Computed values

When monoclinic TiSn3O5 (C2/c, No. 15) is calculated with r2SCAN+rVV10, the density ρ is 5.33 g/cm3, the decomposition energy ΔEd (compound minus competing phases) is 56 meV atom⁻¹ and the crystal binding energy relative to isolated atoms is 5.33 eV atom⁻¹. We ran r2SCAN+rVV10 on Mn3RuGaSb5 (P3m1) and found that its density ρ is 7.22 g/cm3, its decomposition energy ΔEd (compound minus competing phases) is 76 meV atom⁻¹, its crystal binding energy relative to isolated atoms is 3.60 eV atom⁻¹ and its density of states at the Fermi level is 0.41 per eV per atom. We ran r2SCAN+U on trigonal copper(I) fluoride (P3121, No. 152) and found that its density ρ is 5.64 g/cm3. We ran DFT (r2SCAN) on orthorhombic MnCoB2 (Amm2, No. 38) and found that its density ρ is 6.82 g/cm3, its crystal binding energy relative to isolated atoms is 5.40 eV atom⁻¹ and its density of states at the Fermi level is 0.399 per eV per atom. When α-Fe2O3 (R-3c) is calculated with DFT (r2SCAN), the density ρ is 5.32 g/cm3, the decomposition energy ΔEd (compound minus competing phases) is -80 meV atom⁻¹ and the crystal binding energy relative to isolated atoms is 5.26 eV atom⁻¹. When it is measured, the density is 5.2 g/cm³ (haematite) and the cohesive energy is 2402 kJ/mol, or 4.979 eV per atom (atomisation enthalpy at 298 K, from tabulated formation and atomisation enthalpies, thermochemical cycle). When monoclinic MgSc2WTe6 (C2/m, No. 12) is calculated with r2SCAN+rVV10, the density ρ is 6.15 g/cm3, the decomposition energy ΔEd (compound minus competing phases) is 148 meV atom⁻¹ and the crystal binding energy relative to isolated atoms is 4.18 eV atom⁻¹. When monoclinic CoPd5Pb2Bi2Se4 (Cm, No. 8) is calculated with DFT (r2SCAN), the density ρ is 9.39 g/cm3, the crystal binding energy relative to isolated atoms is 3.60 eV atom⁻¹ and the density of states at the Fermi level is 0.252 per eV per atom. We ran DFT (r2SCAN) on Sc3B (P-6m2) and found that its density ρ is 3.18 g/cm3, its decomposition energy ΔEd (compound minus competing phases) is 15 meV atom⁻¹, its crystal binding energy relative to isolated atoms is 4.89 eV atom⁻¹ and its density of states at the Fermi level is 0.63 per eV per atom.